Computed values

reaction 5 MoCl5(g) + 3 SiCl4(g) + 37/2 H2(g) → Mo5Si3(s) + 37 HCl(g); ωB97M(2) with measured sublimation enthalpies and rev-vdW-DF2's formation energy of the solid (remark: the same calculation in ωB97M-V missed its lab check); reaction enthalpy at 298 K 2.47 eV
non-crystalline In–Ga–Zn oxide with [In]:[Ga]:[Zn] = 1:4:1, Ga atom (bonded to 4 O; 2.35 Å from the defect) at interstitial H (charge -1; as a hydroxyl; nearest metals Ga at 2.3 Å, Ga at 2.4 Å, Ga at 2.6 Å, Ga at 2.7 Å and Ga at 2.8 Å); r2SCAN meta-GGA (remark: such values missed their lab check; a learned potential made the glass; metals trap two of the electrons, and in HSE06 such forms are almost never as stable as charge +1; includes a lasting rearrangement of the glass); quadrupole coupling C_Q of ⁷¹Ga 22.1 MHz; field-gradient asymmetry η 0.26
AlH<sub>3</sub>_ads → AlH<sub>2</sub>_ads + H_ads on aluminum-terminated NiAl(100); r2SCAN+rVV10//rev-vdW-DF2 (remark: the same calculation in rev-vdW-DF2 missed its lab check); activation barrier from the adsorbed reactant 0.50 eV; energy of the transition state relative to the gas-phase reactant -2.74 eV
Mo(CO)₅* dissociating to Mo(CO)₄* + CO* on Mo/Si-terminated tetragonal MoSi₂ (110); rev-vdW-DF2 (remark: this method puts whole depositions too far uphill; a pose with a barely broken bond is lower; a ligand is bound by another atom than usual); reaction energy (each species adsorbed separately) -1.29 eV
ZrSi2 in Cmcm, Bi migration by the vacancy mechanism, on Si's site, paired with a vacancy of Si, axes c < a < b, rich limits set by the pure elements or spontaneous vacancies, ignoring other compounds; optB86b-vdW on r2SCAN geometries (remark: the same calculation in r2SCAN missed its lab check; diffusion in real samples may be far faster); activation energy of diffusion with equilibrium vacancies (Zr-rich) 0.54 eV; activation energy of diffusion with equilibrium vacancies (Si-rich) 1.54 eV
short-circuited VN(110)/Hf<sub>0.5</sub>Zr<sub>0.5</sub>O<sub>2</sub>(001)/VN(110) capacitor with a ferroelectric Pca2_1 film, 8 cation planes thick, ordered alloy, rock-salt VN strained to fit the film, single domain, polarization counted from cubic fluorite; RPBE on r2SCAN+rVV10 geometries (remark: the same calculation in r2SCAN+rVV10 missed its lab check; the electrode is strained by up to 6.4%; an electrode reconstructed; an interface reacted; includes any change in the interface's bonding); change in the electron barrier on polarization switching (pointing away from the electrode minus toward it) 0.10 eV
layered hexagonal AlN co-doped with 25 cat% Mg and 25 cat% Ge, held flat, zero stress, one Al<sub>24</sub>Mg<sub>12</sub>Ge<sub>12</sub>N<sub>48</sub> special quasirandom structure (SQS); DFT-LDA (remark: not checked against measurements); energy relative to the wurtzite phase 230.4 meV per formula unit
Ni(tmeda)Cl<sub>2</sub>(ads) + Al(CH<sub>3</sub>)<sub>2</sub>(ads) → Ni(tmeda)Cl(ads) + Al(CH<sub>3</sub>)<sub>2</sub>Cl(ads) on Ni<sub>2</sub>Al<sub>3</sub>(10-11) with Al termination, tmeda: tetramethylethylenediamine; RPBE//rev-vdW-DF2 (remark: a lower path, on which other bonds change too, may exist; a much lower path may exist); activation barrier from the separately adsorbed reactants 1.25 eV
N diffusion along the coincidence interface of Ru(0001) with Ti-terminated TiN(111), matched at 16:13 surface cells, rotated by 13.9°, TiN strained by 0.3% and 0.3%; r2SCAN meta-GGA (remark: this method missed its lab check; an idealized interface); activation energy including any defect formation (along [2-1-10]) 2.56 eV; activation energy including any defect formation (along [01-10]) 2.56 eV; activation energy in the easiest direction minus the bulk's 1.56 eV; activation energy in the easiest direction minus the bulk's, plus the segregation energy -1.47 eV
4H-SiC, defect pair of vanadium at the Si position and Al at the Si position, 4H polytype, charge 0, on the Si site with 4 C at 1.89 to 1.90 Å and the Si site with 4 C at 1.88 to 1.89 Å, atom: Al with 4 C at 1.96 to 2.03 Å, part of the defect; PBEsol ΔSCF on r2SCAN geometries (remark: such values missed their lab check, which had only other elements); core-level Al 2p binding-energy shift (relative to Al on Si's site at charge -1) 0.59 eV
wurtzite GaN in P63mc, F on N's site next to Mn on Ga's site, net spin 4 μB at charge +2 and 5 μB at charge +1; DD-r2SCAN (remark: such values missed their lab check); emission width at 0 K (electron capture at charge +2) 0.49 eV
HfZrO4 in Pc, F on O's site next to F on O's site, polar orthorhombic phase, Hf and Zr in alternate (001) planes, charge -1, spin 1/2, on the O site with 1 Hf and 2 Zr at a mean 2.11 Å and the O site with 1 Hf and 2 Zr at a mean 2.11 Å, about C1 symmetry, nucleus: F with 1 Hf at 2.19 Å, 2 Zr at 2.20 to 2.34 Å and 1 O at 2.49 Å, part of the defect, 2.2 Å from the atom with the most spin; HSE06 hybrid DFT (remark: this charge is never the stable one; in a test radical the isotropic part was over 25% off the all-electron value); principal ¹⁹F hyperfine value (smallest in size) 17.3 MHz; principal ¹⁹F hyperfine value (middle in size) 17.8 MHz; principal ¹⁹F hyperfine value (largest in size) 113 MHz; core-polarization part of the isotropic ¹⁹F hyperfine coupling -18.6 MHz
rhombohedral Bi2Se3 in R-3m, F on Se's site, on the 6c site with 3 Bi neighbours at a mean 2.85 Å; HSE06 hybrid DFT; distance from the F atom to its nearest neighbour, Bi (charge +1) 2.51 Å; displacement of the F atom from the lattice site (charge +1) 0.89 Å
monoclinic HfO2 in P21/c, F on O's site next to Lu on Hf's site, charge -1, spin 1/2, on the O site with 3 Hf at a mean 2.08 Å, about C1 symmetry, nucleus: Hf with 7 O at 2.04 to 2.26 Å, 5.65 Å from the atom with the most spin; PBEsol on HSE06 geometries (remark: hardly checked against measurements for such a metal; the orbital term is left out, and may be large; the isotropic part lacks core polarization); isotropic ¹⁷⁷Hf hyperfine coupling a 18.2 MHz; axial ¹⁷⁷Hf hyperfine coupling b (A∥ = a + 2b) -0.55 MHz
rhombohedral YOF in R-3m, Ag on Y's site; r2SCAN with HSE06 band edges (remark: the carriers may be the host's own; a charge may not be stable; a further charge may be stable); highest stable charge 2 e
hydrolytic cleavage of the silicon–germanium bond of the SiGe model compound SiH<sub>2</sub>(GeH<sub>3</sub>)-GeH<sub>3</sub> by H2O in an aqueous medium, extra explicit H2O: 6, medium: pure water, mechanism: associative; PBE0-D3(BJ)/SMD//B3LYP-D4 (remark: this method missed its lab check; in ωB97M-V/SMD it lies below a neighboring minimum, so is no barrier from that side); Gibbs energy of the first transition state relative to the separated reactants (Si-O forms and 2 H transfers, 25 °C) 86.2 kJ/mol; Gibbs energy of the third transition state relative to the separated reactants (2 H transfers, 25 °C) 81.4 kJ/mol
α-PbO2-type TiO2 with 1 Er for Ti and 1 Ta for Ti in 16 formula units, lowest arrangement found, stress-free, space group P1; HSE06 on r2SCAN+rVV10 geometries (remark: not checked against measurements; the α-PbO2-type cell's phonons weren't tested; 4f levels left out); calculated band gap 4.3 eV
amorphous oxide of Ga and Zn in the atomic ratio 1:1, Zn atom (with a share of the trapped electrons; neighbours O at 2.00, 2.08 and 2.24 Å; nearest metal Zn at 2.42 Å; 2.84 Å from the defect) at an O vacancy holding one H (charge -1; as H on metal; the missing O was bonded to 1 Ga and 2 Zn; nearest metals Ga at 1.7 Å, Zn at 2.0 Å, Zn at 2.3 Å, Zn at 2.8 Å and Ga at 3.6 Å); r2SCAN meta-GGA (remark: a learned potential made the glass; it may ionize in a larger cell; metals trap two of the electrons); gain of s electrons in the atom's sphere (relative to the same atom without the defect) 0.10
β-Si3N4(0001) with 6.0 NH2 and 6.0 NH per nm², band of the symmetric N-H stretch of NH2 bonded to Hf (the higher in wavenumber of 2 such; one mode per cell) at the reacting site after the step N-H* + N-Hf(NH2)3* → (N)2Hf(NH2)2* + NH3 (earlier: HfCl4 binds at N-H and loses Cl as HCl, then NH3 replaces the grafted group's Cl with NH2, releasing HCl (three times)), 1.5 nm² cell; DFT (PBEsol) (remark: such values missed their lab check in r2SCAN+rVV10; the product may have lower forms); harmonic wavenumber 3421 cm-1
tetragonal (P42/nmc) HfO2 with Y on 6.25% of the cation sites and compensating vacancies on 1.56% of the O sites, with the dopants filling adjacent cation planes in turn, normal to the polar phase's c axis, stress-free, Hf30Y2O63 cell; DFT (PBEsol) (remark: not checked against measurements); calculated band gap (counting any defect levels) 4.4 eV
α-Al<sub>2</sub>O<sub>3</sub>, (H<sub>i</sub> + Y<sub>Al</sub>) complex, charge 0, spin 1/2, about C1 symmetry, nucleus: Y with 6 O at 2.06 to 2.29 Å, part of the defect, 2.78 Å from the atom with the most spin; HSE06 hybrid DFT (remark: this charge is never the stable one; the isotropic part lacks core polarization); isotropic ⁸⁹Y hyperfine coupling a 2.16 MHz; axial ⁸⁹Y hyperfine coupling b (A∥ = a + 2b) 0.07 MHz
clean Co(0001), ordered monolayer of the sulfonic acid C6H6O3S (R-SO3H → RSO3* + ½ H2, R = phenyl), 4.76 × 10¹⁴ molecules/cm², 2 per cell; rev-vdW-DF2 (remark: this kind of calculation missed its lab check; such changes were mostly too negative); change in work function on coating -2.73 eV
MoN in Pnma, vacancy-assisted Sc migration, replacing molybdenum, paired with a molybdenum vacancy, with b < c < a; r2SCAN meta-GGA (remark: a structure wasn't relaxed in its final electronic state); Bader charge of Sc (at the transition state) 1.76 e; magnetic moment of Sc (at the transition state) 0.02 μB; relaxation volume (at the transition state) 1.0 Å³; shortest Sc-N distance (at the transition state) 2.15 Å; shortest Sc-Mo distance (at the transition state) 2.78 Å
bixbyite In2O3 in Ia-3, Cd on In's site, charge +1, spin 1, on the In site with 6 O at a mean 2.19 Å, about C2 symmetry, nucleus: O with 3 In at 2.16 to 2.19 Å and 1 Cd at 2.25 Å, 2.84 Å from the atom with the most spin, mean of 2 alike; DD-PBE0 on HSE06 geometries (remark: a lower, rearranged state exists); isotropic ¹⁷O hyperfine coupling a -5.66 MHz; axial ¹⁷O hyperfine coupling b (A∥ = a + 2b) -10.2 MHz; quadrupole coupling eQVzz/h of ¹⁷O -2.36 MHz; net spin on the atom (in its Voronoi cell) 0.123 electrons
monolayer MoS2, with one top S in 16 missing, etch step PF3(g) → F (on 2 Mo) + PF2 (near the surface, with no covalent bond to it) (PF3 breaking its P-F bond), 1.40 nm² cell; r2SCAN+rVV10 (remark: its k-points omit Γ, so the gap may be too wide); highest occupied level of the slab (before the step, relative to vacuum) -6.07 eV; lowest unoccupied level of the slab (before the step, relative to vacuum) -4.85 eV
a 6-atom Co cluster on α-cristobalite SiO2(101) with 4.9 Cl per nm², lowest form found, unreacted with the surface; r2SCAN+rVV10 (remark: this method missed its lab check; an atom lies within the surface; includes the cost of raising sunken adatoms to the surface; rests on an intact structure that is metastable against reacting with the surface); binding energy per atom against isolated adatoms (positive if bound) 1.79 eV; energy to detach one atom as an isolated adatom 3.03 eV
near-interfacial O_i defect in the a-SiO<sub>2</sub>/single-layer MoS<sub>2</sub> heterostructure, d = 7.8 Å into a-SiO<sub>2</sub> (interface 2), coordination 1 O + 1 Si for charge 0 and 2 Si for charge -2; HSE06+D3(BJ) (remark: one site in one model; a metastable level; this method missed its lab check); transition level above valence band of amorphous SiO2 (-1/-2) 3.56 eV; transition level below conduction band of amorphous SiO2 (-1/-2) 3.91 eV
SiHI<sub>3</sub> adsorbed at 15.3 Si nm⁻² precoverage on the Ni-terminated δ-Ni<sub>2</sub>Si(100) surface (axes b<a<c), slab cell with a surface area of 1.05 nm²; RPBE//rev-vdW-DF2 (remark: the same calculation in rev-vdW-DF2 missed its lab check on clean surfaces; an adsorbed state may be short-lived; it may split as it lands; the clean surface was searched harder than the layer; it binds differently on the clean surface); change in adsorption energy from the clean surface (positive if weaker) 1.46 eV
N₂H₄* decomposition to 2 NH₂* on the (111) surface of iridium already carrying 1.9 cyclopentadienyl (Cp) groups per square nanometer, cell cross-section 1.61 nm^2; optB88-vdW//rev-vdW-DF2 (remark: the same calculation in rev-vdW-DF2 missed its lab check on clean surfaces' barriers; the layer rearranges into a lower form than its reference; the layer has a lower arrangement that the search missed); reverse activation barrier from the separately adsorbed products 1.28 eV
clean As-terminated Si(001)-(2×1), neutral In atom on Si's site, in-plane supercell area 2.36 nm²; r2SCAN+rVV10 (remark: this method missed its lab check); segregation energy from the ninth atomic layer to the second atomic layer (negative if favourable) -0.88 eV; segregation energy from the ninth atomic layer to the third atomic layer (between the dimer rows) (negative if favourable) -0.56 eV; segregation energy from the ninth atomic layer to the fourth atomic layer (between the dimer rows) (negative if favourable) -0.33 eV; segregation energy from the ninth atomic layer to the fourth atomic layer (under a dimer row) (negative if favourable) 0.28 eV; segregation energy from the ninth atomic layer to the sixth atomic layer (negative if favourable) -0.04 eV
SiHCl<sub>2</sub> adsorbed on Si-terminated tetragonal WSi<sub>2</sub>(112) precovered with 4.0 N(CH<sub>3</sub>)<sub>2</sub> per nm², slab cell with a surface area of 1.24 nm²; optB88-vdW//rev-vdW-DF2 (remark: the same calculation in rev-vdW-DF2 missed its lab check on clean surfaces); formation energy (against HCl(g), SiH4(g) and H2(g)) -2.19 eV
gas-phase dissociative electron attachment e⁻ + NbCl5(NHMe2) → NbCl5⁻ + HNMe2; r2SCAN-D4//ωB97X-D3(BJ) (remark: not checked against measurements); thermochemical threshold energy at 0 K -1.82 eV